{"formula": "HfF4(-111) surface", "case": "reaction Hf(hfac)2* + F* + Hhfac(g) → Hf(hfac)3* + HF(g) at a top Hf atom (originally bonded to 6 F), 1.78 nm² surface cell", "xc": "ωB97M-V//r2SCAN+rVV10", "remark": "not checked against measurements; a state may be metastable", "reaction energy of the ligand's uptake [eV]": 0.25}
{"formula": "amorphous indium gallium zinc oxide with an atomic ratio of In:Ga:Zn = 3:2:1", "case": "O atom (bonded to 2 Ga and 1 Zn; 3.41 Å from the defect) at an O vacancy holding two H (charge +2; as one H on metal and a hydroxyl; the missing O was bonded to 2 In, 1 Ga and 1 Zn; nearest metals Zn at 1.8 Å, Ga at 1.9 Å, In at 2.8 Å, In at 2.8 Å and In at 3.2 Å)", "xc": "r²SCAN", "remark": "not checked against measurements; a learned potential made the glass; without the cell's charged background, about 0.2 eV higher per unit of positive charge; with the core hole its sign may differ", "initial-state O 1s binding-energy shift (relative to its element's mean in the defect-free film) [eV]": 0.60, "initial-state O 1s binding-energy shift (relative to the same atom without the defect) [eV]": 0.05}
{"formula": "amorphous indium gallium zinc oxide with an atomic ratio of In:Ga:Zn = 1:1:4", "case": "Ga atom (neighbours O at 1.83, 1.85 and 1.87 Å; H at 1.61 Å; nearest metal Zn at 2.97 Å; 1.61 Å from the defect) at an O vacancy holding one H (charge -1; as H on metal; the missing O was bonded to 1 In, 1 Ga and 2 Zn; nearest metals Ga at 1.9 Å, Zn at 2.1 Å, In at 2.4 Å, Zn at 2.6 Å and In at 3.3 Å)", "xc": "LAK on r2SCAN geometries", "remark": "such values missed their lab check; a learned potential made the glass; it may ionize in a larger cell; metals trap two of the electrons, and in HSE06 such forms are almost never as stable as charge +1; the sign means little, as η is near 1", "quadrupole coupling C_Q of ⁷¹Ga [MHz]": -7.0, "field-gradient asymmetry η": 1}
{"formula": "ordered Hf0.5Zr0.5O2", "sg": "#7", "case": "Al–vacancy complex (Al_Zr–V_O), polar orthorhombic phase, Hf and Zr in alternate (001) planes, charge 0, spin 1/2, on the O site with 2 Hf and 2 Zr at a mean 2.19 Å, about C1 symmetry, nucleus: Zr with 6 O at 2.04 to 2.24 Å, with the most spin", "xc": "r2SCAN on HSE06 geometries", "net spin on the atom (in its Voronoi cell) [electrons]": 0.346}
{"formula": "amorphous In-Ga-O with In:Ga = 1:5", "case": "O atom (neighbours Ga at 1.85 Å (which has 4 O), Ga at 1.89 Å (4 O), Ga at 1.94 Å (3 O); 3.32 Å from the defect) at an O vacancy with one H 2.1 Å away (charge 0; as H on metal; the missing O was bonded to 3 Ga; the metals nearest to the vacant site are Ga at 1.7 Å, Ga at 2.2 Å, Ga at 2.4 Å, Ga at 3.2 Å and Ga at 3.4 Å)", "xc": "r²SCAN", "remark": "a learned potential made the glass; this form is never the stable one in HSE06", "net s spin on the atom (in its PAW sphere) [electrons]": 0.010, "net p spin on the atom (in its PAW sphere) [electrons]": 0.050}
{"formula": "the reaction (Cp)* → cyclo[CCHCHCHCH]* + H* on Ir(211) precovered with 5.5 O per nm²", "case": "1.09 nm² cell", "xc": "rev-vdW-DF2", "remark": "this method missed its lab check on clean surfaces' barriers", "activation barrier from the adsorbed reactant [eV]": 1.07, "reverse activation barrier from the separately adsorbed products [eV]": 0.90, "energy of the transition state less that on the clean surface, both relative to the gas [eV]": 1.05}
{"formula": "F on O's site in amorphous In-Ga oxide (In:Ga = 1:1)", "case": "at an O site originally bonded to Ga at 1.84 Å, Ga at 1.84 Å, In at 2.18 Å, Fermi level at the conduction band minimum, against ½F2 and ½O2", "xc": "HISS", "remark": "a learned potential made the glass; not checked against measurements; one site in one model; includes a lasting rearrangement of the glass", "formation energy (charge +1) [eV]": -0.04}
{"formula": "corundum (Al2O3)", "case": "Ge–Zr complex (Ge_Al–Zr_Al), q = -2", "xc": "r²SCAN", "remark": "such values missed their lab check, which had only other elements", "initial-state Al 2p binding-energy shift from the perfect crystal (mean over 3 atoms 3.2 Å from the defect's centre) [eV]": -0.83, "initial-state Al 2p binding-energy shift from the perfect crystal (one atom 3.9 Å from the defect's centre) [eV]": -0.77}
{"formula": "amorphous In-Zn-O with In:Zn = 2:1", "case": "O atom (bonded to 2 In and 1 Zn; 3.74 Å from the defect) at interstitial H (charge -1; as H on metal; nearest metals Zn at 1.7 Å, In at 2.1 Å, In at 2.2 Å, In at 3.0 Å and In at 3.0 Å)", "xc": "r²SCAN", "remark": "such values missed their lab check; a learned potential made the glass; usually not the lowest form at this charge", "quadrupole coupling C_Q of ¹⁷O [MHz]": 3.16, "field-gradient asymmetry η": 0.59}
{"formula": "Al3Ir", "sg": "P63/mmc", "case": "interstitial N next to a vacancy of Ir", "xc": "r²SCAN", "remark": "the lattice has imaginary phonons in one or more functionals; a host atom left its site as it relaxed; may depend on the cell's size", "relaxation volume (192-site supercell) [Å³]": -3.1, "distance from the defect atom to the nearest Al atom [Å]": 1.89, "distance from the N defect atom to the center of the vacant site [Å]": 2.14}
{"formula": "bare rutile TiO2(110)", "case": "ordered monolayer of the alcohol C8H18O (R-OH → RO* + H*, R = octyl, H* on a surface anion)", "xc": "r2SCAN+rVV10 on rev-vdW-DF2 geometries", "remark": "this kind of calculation missed its lab check; sensitive to the slab's thickness; at one density or more, protons moved, so the layer isn't quite the equation's product", "packing density with the lowest energy per molecule (out of 2.61, 3.49 and 5.23) [molecules/nm²]": 3.49}
{"formula": "Si0.5Ge0.5(100)-p(2×2) (clean, asymmetric-dimer model)", "case": "Si atom (in SiH3; bonded to 3 H, and to Ge of the surface) of reacted Si2H6 (split into SiH3 (on Si) and SiH3 (on Ge)), adsorbed at an areal density of 0.82/nm²", "xc": "PBEsol ΔSCF on r2SCAN+rVV10 geometries", "remark": "its lab check passed, but had no case like this; one random arrangement of the alloy; other products may be lower", "core-level Si 2p3/2 binding energy (from the vacuum level of the adsorbate-free surface, calibrated to one measured line) [eV]": 105.04, "core-level Si 2p3/2 binding-energy shift (relative to the substrate's own line) [eV]": 0.75}